Calculated properties

| crystal | system | method | remark | ¹⁷O quadrupole coupling constant (C_Q) [MHz] | quadrupole asymmetry parameter η |
|---|---|---|---|---|---|
| reduced-density amorphous InGaZnO₄ (ρ = 5.53 g cm⁻³) | O atom (bonded to 2 Ga and 1 Zn at 1.82 to 1.94 Å), melt-quench model no. 1, without defects | DFT-r2SCAN | such values missed their lab check; a learned potential made the glass | 4.74 | 0.25 |